DFT results

- aqueous Si-O scission with the HF/H3O⁺ pair as the etchant (Si(OSiH3)2F-OSiH3 cluster for SiO2), associative mechanism, 3 additional explicit waters, preformed etchant complex at 1 mol/L: PBE0-D3(BJ)/SMD//B3LYP-D4 (remark: this method missed its lab check) ΔG(separated reactants → adduct IM3) at 25 °C 57.5 kJ/mol
- the aqueous cleavage of the Si-N bond of SiF3-NHSiH3 (a cluster model of silicon nitride) by acid hydrolysis with H3O⁺, 2 further explicit waters, etchant at 1 mol/L, associative path: r2SCAN-D4/SMD//B3LYP-D4 (remark: this method missed its lab check) ΔG(separated reactants → adduct IM3) at 25 °C -3.5 kJ/mol, Gibbs energy ΔG of the fourth TS (silicon–oxygen bond cleavage and hydrogen transfer) relative to the separate reactants at 25 °C 28.4 kJ/mol, relative Gibbs energy of intermediate 4 (adduct, 25 °C, separated reactants taken as zero) 2.6 kJ/mol, Gibbs energy of the fifth transition state relative to the separated reactants (Si-N breaks and 2 H transfers, 25 °C) 22.1 kJ/mol, ΔGPC relative to isolated reactants (T = 25 °C) -41.6 kJ/mol